Calculated properties

Within PBEsol, Mg at the coincidence-site interface formed by Ru(0001) and WC-structure TaN(0001) with Ta termination (area per solute 1.01 nm², supercell with 16:13 surface cells, rotation angle 13.9°, in-plane strains in TaN of 2.2% and 2.2%) (remark: the same calculation in r2SCAN missed its lab check; an idealized interface, with no sites tried inside the TaN; the conductor would break within itself first) is found to have a solute-induced change in the work of separation per solute atom in the Rice-Wang model, solute on the TaN side after fracture (negative = embrittling) of -1.35 eV.